CaPtO3 in Cmcm was studied in r²SCAN, where its incompressibility equals 170 GPa. Within PET-OMAD-S (machine-learned potential), Ga2AuCuLa in I-4m2 is found to have an incompressibility of 88 GPa. Within PBEsol, CuCo3W2 in R-3m is found to have an incompressibility of 294 GPa. Within PET-OMat-S (machine-learned potential), Mn3CrRe2 in R-3m is found to have an incompressibility of 289 GPa. AgAu2Sc3 in P4/mmm was studied in PBEsol, where its incompressibility equals 108 GPa. Within PBEsol, GaRbAsH in P6_3mc is found to have an incompressibility of 35 GPa. Within r²SCAN, Tl5Ag in P4/mmm is found to have an incompressibility of 35 GPa. Within MACE-MPA-0 (machine-learned potential), Ta8V in I4/mmm is found to have an incompressibility of 196 GPa. Zn5Ag in P4/mmm was studied in SOGGA, where its incompressibility equals 101 GPa. Within r²SCAN, ScYCs2Te4 in P-3m1 is found to have an incompressibility of 30 GPa. Within PBEsol, Zr2Ag2Ga3Sn in Fmmm is found to have an incompressibility of 113 GPa. Hg3Cd4Se3Te4 in R3m was studied in Stillinger-Weber (force field), where its incompressibility equals 47 GPa.